Computed values

W(110) (clean surface), reaction HfCp2Cl2 → Hf(C5H5)2Cl* + Cl* (HfCp2Cl2 = dichlorobis(cyclopentadienyl)hafnium) at a full inhibitor layer of bis(dimethylamino)dimethylsilane (bound by SiMe2(NMe2)2 → SiC4H12N* + C2H6N*; 1.3 per nm²), surface cell area 1.48 nm², p = 10 Pa by transition-state theory on optB88-vdW//r²SCAN+rVV10 (remark: not checked against measurements; a product has no bond to the surface, and might desorb; its electronic state is in doubt; the inhibitors move aside, over an unknown barrier; the product can fall back, so it assumes a further step that takes 1 s; with estimated vibrations) -> log10 of the net rate per site in s⁻¹, ignoring competing reactions (150 °C) -19.6, log10 of the net rate per site in s⁻¹, ignoring competing reactions (250 °C) -18.7, log10 of the net rate per site in s⁻¹, ignoring competing reactions (350 °C) -18.1